r2SCAN+U run on rhombohedral Ca2MgWO6 (calcium magnesium tungstate) (R3, no. 146) finished: E_form = -3.0 eV atom⁻¹
HSE06+D3 run on LaCu3SeS2 (Pnma) finished: calculated band gap = 1.8 eV
r2SCAN run on monoclinic NaMnZnIn14As16 (C2, no. 5), (10-1) surface finished: r2SCAN E_ads(H2O, molecular) = -0.80 eV
DD-r2SCANH with spin-orbit coupling run on rhombohedral ordered AlSe0.5S0.5 (R3m, no. 160) finished: DD-r²SCANH direct–fundamental gap difference Eg,dir − Eg = 1.06 eV